CoAgCu (C2/m); DFT-PBEsol; DOS near EF (about ±0.4 eV) 0.807 states/eV per atom; spin polarization near the Fermi level -55.22 %; maximum atom-resolved spin moment 1.623 μ_B
Rb2TiF5 (P4/mmm), Sn_Ti, 1 in 4; WC; DOS near EF (about ±0.4 eV) 0.234 states/eV per atom; spin polarization near the Fermi level 96.95 %; total spin moment per cell 1.997 μ_B; maximum atom-resolved spin moment 0.656 μ_B
Sc12ZnIn3 (P4/mmm), Mg_In (site 2 of 2), 1 in 6; DFT-r2SCAN; DOS near EF (about ±0.4 eV) 1.370 states/eV per atom
HfCo4Ag (F-43m), Cu_Ag, 1 in 4; r²SCAN+rVV10; DOS near EF (about ±0.4 eV) 0.917 states/eV per atom; spin polarization near the Fermi level -56.19 %; total spin moment per cell 23.31 μ_B; maximum atom-resolved spin moment 1.755 μ_B